First-principles data

Task: estimate the PW6B95-D3(BJ)//ωB97X-D3(BJ) result for the gas-phase protonolysis Ir(acac)(CO)2 + CH3SH → Ir(CH3S)(CO)2 + Hacac (Hacac: acetylacetone (enol), acac: acetylacetonate) (remark: the same calculation in ωB97M-V missed its lab check on transition metals' reaction enthalpies).
Answer: enthalpy change from reactants to products at 298 K 93.8 kJ/mol